the tetragonal Ta$_2$B(001)/tetragonal Pt$_2$Si(100) interface was studied in r2SCAN+rVV10, where its work of separation (WoS) equals 4.62 J m⁻², its shortest interfacial contact distance equals 2.60 Å and its contact potential difference Φ(Ta$_2$B) − Φ(Pt$_2$Si) equals -0.44 eV.
Within r2SCAN+rVV10 with HSE06 band edges, NaCl-type LiI(110)/tetragonal AgGaSe$_2$(101) is found to have a VBO (LiI relative to AgGaSe$_2$) of -0.88 eV and a CBO (LiI relative to AgGaSe$_2$) of 2.69 eV.
Within r2SCAN+rVV10, the tetragonal TiAl$_3$(112)/monoclinic Ga$_2$S$_3$(010) interface is found to have a shortest interfacial contact distance of 2.28 Å.
P4/nmm SnO(001) on P63mc ZnO(11-20) was studied in r2SCAN+rVV10 with HSE06 band edges, where its VBO (SnO relative to ZnO) equals 1.67 eV and its CBO (SnO relative to ZnO) equals -0.61 eV.
Within r2SCAN+rVV10, the Pt(111)/ilmenite-structured MgTiO$_3$(0001) interface is found to have a metal–substrate distance of 2.30 Å.
C2/m AlNbO4(001) on P-6m2 InSe(0001) was studied in r2SCAN+rVV10, where its work of separation (WoS) equals 0.26 J m⁻², its shortest interfacial contact distance equals 3.24 Å and its interface dipole Δ equals -0.09 eV.
WTeSe on MoS2 was studied in r2SCAN+rVV10 with HSE06 band edges (remark: this method failed a lab check: barrier for holes), where its VBO (MoS$_2$ relative to WTeSe) equals -0.825 eV.
Within r2SCAN+rVV10, Fd-3m ZrW2(100) on P4/nmm NaMgAs(001) (remark: this method failed a lab check: work of separation) is found to have a work of separation (WoS) of 1.31 J m⁻².
VPt on a GaSb(001) substrate was studied in r2SCAN, where its interfacial energy γ equals 0.70 J m⁻².
Within r2SCAN+rVV10 with HSE06 band edges, corundum-type Mg$_4$Nb$_2$O$_9$(0001)/hexagonal Sc$_2$O$_2$S(0001) is found to have a VBO (Mg$_4$Nb$_2$O$_9$ relative to Sc$_2$O$_2$S) of -2.12 eV and a CBO (Mg$_4$Nb$_2$O$_9$ relative to Sc$_2$O$_2$S) of -0.12 eV.
Within r2SCAN+rVV10 with HSE06 band edges, TaN(10$\bar{1}$0) (P$\bar{6}$2m) deposited on orthorhombic BaB$_2$Se$_6$(001) (remark: this method failed a lab check: a barrier's change between two metals on one substrate) is found to have an n-type Schottky barrier of 1.16 eV and a p-type Schottky barrier of 1.43 eV.
B3 AlSb(110)/tetragonal XeF$_2$(101) was studied in r2SCAN+rVV10 with HSE06 band edges, where its VBO (AlSb relative to XeF$_2$) equals 2.18 eV and its CBO (AlSb relative to XeF$_2$) equals -0.14 eV.
Within r2SCAN with HSE06 band edges, a-ZrO$_2$ with an Os$_3$Tl overlayer (remark: a learned potential made the glass; doubtful) is found to have a p-type Schottky barrier of 3.476 eV.
a β-In0.5Al0.5GaO3/β-Ga1.75In0.25O3 heterostructure on β-Ga1.75In0.25O3(001) was studied in a dielectric-dependent hybrid + SOC, where its CBO (β-Ga1.75In0.25O3 relative to β-In0.5Al0.5GaO3) equals -0.160 eV, its theoretical band gap of β-In0.5Al0.5GaO3 equals 4.718 eV and its theoretical band gap of β-Ga1.75In0.25O3 equals 4.739 eV.
GaN with an a-MgO$_{0.73}$N$_{0.18}$ overlayer was studied in r2SCAN (remark: a learned potential made the glass), where its volumetric mass density of the gate dielectric equals 2.819 g/cm³ and its optical permittivity of the dielectric equals 3.378.
Within r2SCAN+rVV10 with dielectric-dependent hybrid r2SCAN band edges, tetragonal CdSnAs$_2$(100)/tetragonal CdSnP$_2$(100), coincidence cell 2 (remark: not checked against measurements) is found to have a VBO (CdSnAs$_2$ relative to CdSnP$_2$) of 0.42 eV and a CBO (CdSnAs$_2$ relative to CdSnP$_2$) of -0.68 eV.
the rhombohedral LiPb(01$\bar{1}$2)/bixbyite Dy$_2$O$_3$(110) interface was studied in r2SCAN+rVV10 (remark: this method failed a lab check: work of separation), where its work of separation (WoS) equals 1.06 J m⁻².
Within r2SCAN with HSE06 band edges, a-ZrO$_2$ with a largely disordered Ba$_3$Nb overlayer, interfacial oxygen 4.5 nm⁻² (remark: a learned potential made the glass; doubtful) is found to have a p-type Schottky barrier of 4.385 eV.
Within HSE06, tetragonal AgGaSe$_2$(101)/tetragonal CdGeAs$_2$(101), coincidence cell 2 (remark: this method missed its lab check) is found to have a VBO (AgGaSe$_2$ relative to CdGeAs$_2$) of -1.09 eV and a CBO (AgGaSe$_2$ relative to CdGeAs$_2$) of -0.15 eV.
Within r2SCAN+rVV10 with HSE06 band edges, monoclinic Bi$_2$Se$_3$O$_{10}$(110)/tetragonal BaO$_2$(001) is found to have a VBO (Bi$_2$Se$_3$O$_{10}$ relative to BaO$_2$) of -1.39 eV.
Within r2SCAN+rVV10 with HSE06 band edges, Ag(001) on YTaO4(−111) (M′-fergusonite structure) is found to have an n-type Schottky barrier of 1.69 eV.
Within r2SCAN+rVV10 with HSE06 band edges, Fm-3m Pt(100) on Fd-3m CoAl2O4(100) (remark: this method failed a lab check: a barrier's change between two metals on one substrate) is found to have an n-type Schottky barrier of 1.95 eV and a p-type Schottky barrier of 3.13 eV.
Within r2SCAN+rVV10 with HSE06 band edges, monoclinic Te$_2$O$_5$(100)/orthorhombic Ca$_2$Si(001) is found to have a VBO (Te$_2$O$_5$ relative to Ca$_2$Si) of -2.73 eV and a CBO (Te$_2$O$_5$ relative to Ca$_2$Si) of -0.07 eV.
Lu5Si3 on 6H-SiC(0001) was studied in r2SCAN, where its interfacial energy γ equals 1.50 J m⁻².
the AgMg(110)/Zr-terminated orthorhombic perovskite-structured CaZrO$_3$(010) interface was studied in r2SCAN+rVV10 with HSE06 band edges, where its n-type Schottky barrier equals 1.63 eV.
Within r2SCAN, MoAl$_5$ on a Ge(111) substrate is found to have an interfacial energy γ of 0.93 J m⁻².
P63/mcm Nb5N6(0001) on Fm-3m K2Se(111) was studied in r2SCAN+rVV10 with HSE06 band edges (remark: this method failed a lab check: a barrier's change between two metals on one substrate), where its n-type Schottky barrier equals -0.30 eV and its p-type Schottky barrier equals 3.26 eV.
Within r2SCAN+rVV10, the Cu(111)/In$_2$O$_3$(0001) (corundum type) interface (remark: this method failed a lab check: a work of adhesion's change between two substrates) is found to have an interfacial cleavage energy of 1.33 J m⁻², a work of adhesion W$_{ad}$ (at most 2γ_metal) of 1.33 J m⁻² and a wetting angle of 106 °.
Within r2SCAN, a-Al$_2$O$_3$ with a largely disordered Hf$_3$Au overlayer, interfacial oxygen 2 nm⁻² (remark: a learned potential made the glass; this method failed its lab check) is found to have an effective work function (EWF) of 3.412 eV.
Within r2SCAN with HSE06 band edges, NiGe on a GaSb(001) substrate (remark: this method failed a lab check: a barrier's change between two contacts on one III–V crystal; this method failed a lab check: a barrier's change between two nitrides or other such compounds on Si or Ge) is found to have an n-type Schottky barrier of 0.31 eV and a p-type Schottky barrier of 0.22 eV.
Within dielectric-dependent PBE0, Si$_3$Ge with an a-Si$_{0.8}$Al$_{0.2}$O$_{0.76}$N$_{0.76}$ overlayer (remark: a learned potential made the glass; this method failed its lab check) is found to have a theoretical band gap of the dielectric of 6.114 eV.
the body-centered cubic W(110)/cubic Fe$_4$N(110) interface was studied in r2SCAN+rVV10, where its work of separation (WoS) equals 5.07 J m⁻², its shortest interfacial contact distance equals 2.46 Å and its contact potential difference Φ(W) − Φ(Fe$_4$N) equals 1.05 eV.